First-principles data

Calculations on the recoil ejection of HfF4 from the surface of reconstructed clean monoclinic HfO₂(001) after O → 2 F replacement at a density of 5.7 per nm² (one trajectory at a recoil energy of 11.91 eV, collective outward-normal kick to HfF₄ including bridging ligands, 3 Hf-O and 3 F-Hf surface bonds, Hf 1.69 Å below the highest atom, 1.06 nm² cell, 0 K) with r2SCAN molecular dynamics (remark: may be off, as the trajectory didn't conserve energy well) yield a force pulling the HfF4 back (at 20.04 fs) of 5.70 eV/Å, a force pulling the HfF4 back (at 38.04 fs) of 4.90 eV/Å, a force pulling the HfF4 back (at 62.04 fs) of 4.17 eV/Å, a force pulling the HfF4 back (at 89.04 fs) of 2.54 eV/Å, a force pulling the HfF4 back (at 123.65 fs) of 0.91 eV/Å and a force pulling the HfF4 back (at 164.52 fs) of 1.47 eV/Å.